r²SCAN+rVV10 with HSE06 band edges run on I4/mmm BaO2(110) on I-42d AgInS2(110) finished: VBO (film relative to the substrate) = -0.71 eV, CBO (film relative to the substrate) = 1.69 eV
r²SCAN+rVV10 with HSE06 band edges run on R-3m Ba3As2O8(0001)/Pm-3m SrZrO3(100) heterointerface finished: VBO (film relative to the substrate) = -1.51 eV, CBO (film relative to the substrate) = -0.09 eV
r²SCAN+rVV10 with HSE06 band edges run on Fd-3m CoCr2O4(111) on R-3m RbErO2(0001) (remark: 4f levels left out) finished: VBO (film relative to the substrate) = -1.38 eV, CBO (film relative to the substrate) = -2.62 eV
r²SCAN+rVV10 with HSE06 band edges run on I-42m Cu2CdGeTe4(001) on R-3m KLaO2(0001) finished: VBO (film relative to the substrate) = 0.17 eV, CBO (film relative to the substrate) = -4.43 eV